First-principles data

With r2SCAN-D4//ωB97X-D3(BJ), we obtain for the gas-phase dissociative ionization e⁻ + HtBu-amd → (CH3)3CNHC(CH2)NC(CH3)3⁺ (rearranged) + H + 2 e⁻ (parent molecule: N,N'-di-tert-butylacetamidine) a thermochemical threshold energy at 0 K of 9.74 eV. Calculations on the reaction O-H* + Hf(NMe2)4 → O-Hf(NMe2)3* + HNMe2 (Hf(NMe2)4 = tetrakis(dimethylamido)hafnium) at a full inhibitor layer of methanesulfonic acid (bound by MeSO3H + OH* → CH3SO3* + H2O; 4.2 per nm²) on amorphous HfO2 with 6.7 OH per nm² (1.19 nm² cell, gas at 10 Pa) with transition-state theory on HSE06-D3(BJ)//r2SCAN+rVV10 (remark: not checked against measurements; a surface atom is drawn up, over an unknown barrier; from a constrained structure, not a true saddle; one patch of a glass that a learned potential made; other bonds change too; the top may be a constrained point on the way into the layer; with estimated vibrations) yield a log10 of the reverse rate constant in s⁻¹ (250 °C) of -2.7.